Computed values

BiSbTa₁₀ (space group No. 12) by HISS -> N(E) within ~0.4 eV of EF 0.472 states/eV per atom
Zr2TiCN2 (space group P3m1) by PBEsol -> N(E) within ~0.4 eV of EF 0.324 states/eV per atom
MgNiSi3 (space group I4mm) by r2SCAN-L -> N(E) within ~0.4 eV of EF 0.332 states/eV per atom
Ni₂Pd₉Te (space group No. 123), Te_Pd⁰ (site 4 of 4), supercell of 24 atoms by r2SCAN (remark: doubtful: the cells may be in different spin or electronic states, so their differences needn't come from the stated change) -> N(E) within ~0.4 eV of EF 0.873 states/eV per atom, near-EF spin polarization -32.99 %, total spin moment ms of the cell 6.146 μ_B, largest on-site spin moment 1.159 μ_B
FeMn₅Ni₄ (space group No. 83), Fe_Mn⁰ (8-fold site), supercell of 30 atoms by HSE06 (remark: doubtful: the cells may differ in a second way, such as a distortion that only some of them made, so their differences needn't come from the stated change) -> N(E) within ~0.4 eV of EF 0.186 states/eV per atom, near-EF spin polarization 29.81 %
LaRuIn5 (space group P4/mmm) by r2SCAN+SOC -> N(E) within ~0.4 eV of EF 0.414 states/eV per atom
GeNiPd (space group No. 129), Ge_Ni⁰, supercell of 24 atoms by HSE06 -> N(E) within ~0.4 eV of EF 0.341 states/eV per atom
A15 Mo3Al (space group Pm-3n), Co substituting for Mo, 8.33% Co by BLYP -> N(E) within ~0.4 eV of EF 0.620 states/eV per atom